DFT results

Mo(110) (bare) versus SiOCH, represented by methylated amorphous SiO2 with 2.8 Si–CH3 and 1.4 OH per nm², initial uptake of MoOF4 with no inhibitor, p_precursor = 10 Pa; transition-state theory on r2SCAN+rVV10 (no better than guessing on published processes) (remark: this method missed its lab check on sticking probabilities; first steps on ideal surfaces, not a film's selectivity; one patch of a glass that a learned potential made; the slab may have a lower form; this approach missed its lab check on selectivity; uptake on Mo(110) may be too high); base-10 logarithm of the uptake rate on Mo(110) relative to SiOCH at 250 °C 4.1; base-10 logarithm of the uptake rate on Mo(110) relative to SiOCH at 400 °C 4.2; base-10 logarithm of the uptake rate on Mo(110) relative to SiOCH at 550 °C 4.2